DFT results

We ran DFT-PBEsol on C diffusion along the Σ9 (114)[1-10] symmetric tilt grain boundary in fcc Rh (remark: the same calculation in r2SCAN missed its lab check) and found that its Q = E_f + E_m along [1-10] (E_f = 0 if no defect must form) is 0.91 eV, its Q = E_f + E_m along [22-1] (E_f = 0 if no defect must form) is 2.20 eV, its activation energy difference relative to bulk diffusion, along the easiest direction is -0.90 eV and its minimum Q_gb plus segregation energy, relative to lattice diffusion is -1.46 eV.